Computed values

a-In–Ga–Zn–O with cation ratio In:Ga:Zn = 10:1:1, O atom (bonded to 2 In, 1 Ga and 1 Zn; 3.13 Å from the defect) at an O vacancy holding two H (charge +2; as one H on metal and a hydroxyl; the missing O was bonded to 2 Ga and 1 Zn; nearest metals Ga at 1.8 Å, Zn at 1.9 Å, Ga at 2.8 Å, Ga at 3.2 Å and In at 3.5 Å)
functional: LAK on r2SCAN geometries
remark: such values missed their lab check; a learned potential made the glass
quadrupole coupling C_Q of ¹⁷O: 3.42 MHz

amorphous indium-gallium oxide (1:2 In:Ga), O atom (bonded to 1 In and 2 Ga at 1.85 to 2.13 Å) (the 3rd highest in coupling of 3 such), undefected host, quenched structure no. 8
functional: HSE06 on r2SCAN geometries
remark: such values missed their lab check; a learned potential made the glass; the sign means little, as η is near 1
quadrupole coupling C_Q of ¹⁷O: 4.80 MHz